## orthorhombic SnCdSeTe (Pmn2_1, #31), constrained to the SnGeSeTe lattice
rev-vdW-DF2 results
density of states within about 0.2 eV of the Fermi level: 0.265 states/eV per atom

## rhombohedral HfZr2V2N5 (R-3m, #166), (11-20)-plane biaxial strain: +3%
DFT-PBE results
density of states within about 0.2 eV of the Fermi level: 0.525 states/eV per atom

## C16 Zr2Ni (I4/mcm, #140)
DFT-PBE results
density of states within about 0.2 eV of the Fermi level: 1.089 states/eV per atom

## cubic HfW2 (Fd-3m, #227), constrained to the HfV2 lattice
DFT-PBEsol results
density of states within about 0.2 eV of the Fermi level: 0.404 states/eV per atom

## tetragonal Ge2Si (I4/mmm, #139)
DFT (LDA) results
density of states within about 0.2 eV of the Fermi level: 0.461 states/eV per atom
mean Fermi velocity: 12.10 10⁵ m/s
energy relative to the Pmn21 structure: 350.8 meV/atom

## Ta2GaAl (Pmmm), -1.5% biaxial strain in the (001) plane
DFT (LDA) results
density of states within about 0.2 eV of the Fermi level: 0.396 states/eV per atom
mean Fermi velocity: 5.697 10⁵ m/s

## hexagonal AlNbC2 (P-6m2, #187)
WC results
density of states within about 0.2 eV of the Fermi level: 0.306 states/eV per atom
mean Fermi velocity: 4.061 10⁵ m/s

## In2CO (P3m1)
WC results
density of states within about 0.2 eV of the Fermi level: 0.191 states/eV per atom
mean Fermi velocity: 4.269 10⁵ m/s

## tetragonal Ba2HfTaO6 (P4/mmm, #123), [001] axis strained uniaxially by -3.6%
DFT-PBEsol results
remark: doubtful: the k-mesh, or the interpolation on it, may be too coarse
density of states within about 0.2 eV of the Fermi level: 0.191 states/eV per atom

## cubic Pd2AgAu (Fm-3m, #225)
DFT-PBE results
remark: doubtful
density of states within about 0.2 eV of the Fermi level: 0.534 states/eV per atom
mean Fermi velocity: 3.259 10⁵ m/s

## CdGeP2 (R3m), at 12 GPa
TPSS results
density of states within about 0.2 eV of the Fermi level: 0.263 states/eV per atom
mean Fermi velocity: 4.173 10⁵ m/s

## monoclinic ordered PtNiGe0.5Si1.5 (Pm, #6), [100] axis strained uniaxially by -2%
DFT-PBEsol results
density of states within about 0.2 eV of the Fermi level: 0.259 states/eV per atom
energy relative to the unstrained cell: 4.015 meV/atom
uniaxial stress, positive in tension: -4.447 GPa